Calculations on CsReCl$_{6}$ in R-3m (at 3 gigapascals) with PBEsol yield a volume of 25.7 Å³ per atom.

Calculations on perovskite YScO$_{3}$ (+1.5% axial strain along [100] at fixed cross-section) with PBEsol yield a median energy of the optical transitions of 8.028 eV, an energy relative to the unstrained cell of 2.612 meV/atom and a uniaxial stress, positive in tension of 5.026 GPa.

Calculations on BaSiCl$_{6}$ in Fm-3m with PBEsol yield a static dielectric constant of 7.7.

Calculations on Sc$_{3}$Rh$_{2}$Pt in P4/mmm ((001) biaxial strain, ε = -3%) with PET-OMAD-S (machine-learned potential) yield an energy relative to the unstrained cell of 9.555 meV/atom and a mean in-plane stress, positive in tension of -3.434 GPa.

With vdW-DF, we obtain for Ti$_{3}$Ru$_{2}$Cu in P4/mmm (uniaxially strained by +2.4% along [001]) a density of states within about 0.2 eV of the Fermi level of 0.715 states/eV per atom.

With r²SCAN+D3(BJ), we obtain for ZrP$_{2}$O$_{6}$H$_{2}$ in P-3m1 a hole mass (harmonic mean over directions) of 1.847 m_e.

With r2SCAN, we obtain for BeZnSeTe in Pmm2 a static dielectric constant of 9.3.

With BEEF-vdW, we obtain for LaAu in Pnma a density of states within about 0.2 eV of the Fermi level of 0.973 states/eV per atom.

Calculations on AgBaCoH$_{6}$ in F-43m with r2SCAN (remark: doubtful) yield a hole mass (harmonic mean over directions) of 4.394 m_e.

Calculations on BaRh2O6 in P-31m with r2SCAN yield a density of 5.509 g/cm³, a mean distance to the nearest neighbour of 2.022 Å, a lattice constant a of 5.240 Å, a lattice constant c of 5.567 Å and a mean distance from the Ba site to its 6 nearest neighbours of 2.681 Å.

With LDA (VWN), we obtain for AsS2 in P-3m1 (remark: doubtful: it includes the strain energy of another functional's geometry) an energy relative to the C2/m structure of 62.11 meV/atom.

With SCAN, we obtain for LaCuGe in P-6m2 ((0001) biaxial strain, ε = +0.75%) a volume of 21.8 Å³ per atom.

Calculations on Co$_{3}$AgRu$_{3}$ in I4mm with PET-OMat-S (machine-learned potential) yield a bulk modulus of 182 GPa.

With HSE06, we obtain for CsKCa$_{2}$Bi$_{2}$ in P4mm a calculated smallest direct gap of 1.537 eV and a median energy of the optical transitions of 3.747 eV.

With r2SCAN, we obtain for La$_{3}$Au$_{2}$Sn$_{4}$ in C2/m a lattice constant a of 12.10 Å, a lattice constant b of 4.704 Å, a lattice constant c of 9.146 Å, a density of 8.412 g/cm³, a mean distance to the nearest neighbour of 2.863 Å and a β of the conventional cell of 103.0 °.

With N12-SX, we obtain for Sc$_{3}$S$_{4}$ in Cmmm a calculated band gap of 0.00 eV.